DFT results

1. SiH4* → SiH3* + H* on Ru(0001) already carrying 7.9 × 10¹⁴ O adatoms/cm², 1.02 nm² surface supercell: harmonic transition-state theory on r2SCAN+rVV10//rev-vdW-DF2 (remark: the same calculation in rev-vdW-DF2 missed its lab check on clean surfaces' barriers; it may split as it lands) log10 of the forward rate coefficient in s⁻¹ at 200 °C 12.6, log10 of the forward rate coefficient in s⁻¹ at 300 °C 12.6, log10 of the forward rate coefficient in s⁻¹ at 400 °C 12.7
2. SiH3SiH2(ads) → SiH3(ads) + SiH2(ads) on Mo(110): harmonic transition-state theory on optB88-vdW//rev-vdW-DF2 (remark: the same calculation in rev-vdW-DF2 missed its lab check on barriers; the saddle is mainly another motion than the bond's breaking; further bonds break past the saddle) log10 of the forward rate coefficient in s⁻¹ at 200 °C 9.1, log10 of the forward rate coefficient in s⁻¹ at 300 °C 9.6, log10 of the forward rate coefficient in s⁻¹ at 400 °C 10.0, log10 of the reverse reaction rate per site in s⁻¹ at unit coverages and 300 °C -3.9
3. c-[CCH2CH2CHCHCH2CH2CH]* + O* → c-[CCH2CH2CHCHCHCH2CH]* + OH* on Rh(211): harmonic transition-state theory on r2SCAN+rVV10//rev-vdW-DF2 (remark: the same calculation in rev-vdW-DF2 missed its lab check on barriers; a lower path, on which other bonds change too, may exist; the slab's lower magnetic state isn't used) 200 °C forward rate constant per site at unit coverages, log10(k/s⁻¹) -3.1, 300 °C forward rate constant per site at unit coverages, log10(k/s⁻¹) -0.4, 400 °C forward rate constant per site at unit coverages, log10(k/s⁻¹) 1.5, log10 of the reverse reaction rate per site in s⁻¹ at unit coverages and 300 °C -4.4
4. cyclo[CH2CH2CH2CH2CH2CH2]_ads → cyclo[CH2CH2CH2CH2CH2CH]_ads + H_ads at the iridium (111) surface: harmonic transition-state theory on r2SCAN+rVV10//rev-vdW-DF2 (remark: the same calculation in rev-vdW-DF2 missed its lab check on barriers) log10 of the forward rate coefficient in s⁻¹ at 200 °C 7.6, log10 of the forward rate coefficient in s⁻¹ at 300 °C 8.6, log10 of the forward rate coefficient in s⁻¹ at 400 °C 9.2, log10 of the reverse reaction rate per site in s⁻¹ at unit coverages and 300 °C 6.3, base-10 logarithm of the reactive sticking coefficient at 300 °C 0.0